Calculated properties

1. TlPaF6 (space group P63/mmc): r2SCAN crystallographic density Dx 3.92 g/cc, energy relative to competing phases 38 meV atom⁻¹, atomisation energy per atom 5.23 eV/atom
2. CsPtF3 (space group Pm-3m, cubic): r2SCAN volume 17.4 Å3/atom
3. CdRu2O4 (space group I41/amd, tetragonal): r2SCAN crystallographic density Dx 7.61 g/cc, energy relative to competing phases 120 meV atom⁻¹, atomisation energy per atom 4.58 eV/atom, DOS(EF) 0.22 per eV per atom
4. UAs2 (uranium diarsenide) (space group P4/nmm, tetragonal): PBE ΔEf -0.66 eV/atom; vs lab value: formation enthalpy -252 kJ/mol (298 K)
5. Ba2SeI2 (space group Pnma, orthorhombic): HSE06 theoretical energy gap 2.94 eV
6. Nd3TlN (space group Pm-3m): PBE (remark: 4f moments left out) total magnetic moment per atom 0.00 μB/atom
7. La3Ir9Pb2B4 (space group P6/mmm, hexagonal): r2SCAN volume 16.3 Å3/atom
8. Cs2BiTaO6 (space group Fm-3m, cubic): HSE06 theoretical minimum vertical gap between the valence and conduction bands 1.03 eV
9. UNpAlB6 (space group Pbam, orthorhombic): r2SCAN total magnetic moment per atom 0.00 μB/atom
10. Cs2RbAg3Sb2 (space group R-3m, rhombohedral): r2SCAN ΔEf -0.41 eV/atom
11. Ni3RhGe3Sb (space group Pm, monoclinic): r2SCAN shear modulus 59 GPa, E 156 GPa
12. half-Heusler TaRhSn: HSE06 theoretical energy gap 1.62 eV
13. YbBeO2 (space group I-42d, tetragonal): r2SCAN volume 10.4 Å3/atom
14. BeV2O6 (space group P43212): PET-MAD corrected by r²SCAN, by classical dynamics at 300 K linear thermal expansion coefficient at room temperature from molecular dynamics with a DFT-corrected potential 23.7 ppm/°C
15. ordered Cs0.75Li0.25Sn (space group P21, monoclinic): r2SCAN total magnetic moment per atom 0.00 μB/atom
16. KCu3Te2 (space group P63/mmc): r2SCAN ΔEf -0.30 eV/atom
17. BaHgSe2 (space group I4/mcm, tetragonal): r²SCAN+rVV10 B0 33 GPa
18. Lu2PtIn8 (space group P4/mmm), no spin: r2SCAN theoretical energy gap 0.00 eV
19. SrI2 (strontium iodide) (space group P42/m, tetragonal): r²SCAN+rVV10 crystallographic density Dx 2.83 g/cc, atomisation energy per atom 3.50 eV/atom; vs lab value: SrI2 (Pbca): density 4549 kg/m³ (298 K), cohesive energy 225.5 kcal/mol
20. Y2Au4ZnIn (space group R-3m, rhombohedral): r2SCAN crystallographic density Dx 11.73 g/cc, atomisation energy per atom 3.94 eV/atom, DOS(EF) 0.415 per eV per atom
21. Mg2TiO4 (space group Imma): r2SCAN optical dielectric constant calculated with r2SCAN 3.56
22. Na2MgMoO5 (space group P4/nmm): r2SCAN crystallographic density Dx 3.38 g/cc, energy relative to competing phases 119 meV atom⁻¹, atomisation energy per atom 4.92 eV/atom
23. CaAu2(CN)4 (space group C2/m, monoclinic): r2SCAN energy relative to competing phases 280 meV atom⁻¹
24. RbCd2Tl2 (space group I4/mmm, tetragonal): r2SCAN volume 32.3 Å3/atom